{"compound": "MgO", "system": "magnesium-site manganese, charge +1, spin 2, about D4h symmetry, nucleus: Mg with 6 O at 2.07 to 2.11 Å, 4.24 Å from the atom with the most spin, mean of 2 alike", "method": "HSE06 hybrid DFT", "quadrupole coupling eQVzz/h of ²⁵Mg [MHz]": -1.81, "field-gradient asymmetry η": 0.00, "net spin on the atom (in its Voronoi cell) [electrons]": 0.005, "net s spin on the atom (in its PAW sphere) [electrons]": 0.001, "net p spin on the atom (in its PAW sphere) [electrons]": 0.001, "net d spin on the atom (in its PAW sphere) [electrons]": 0.001}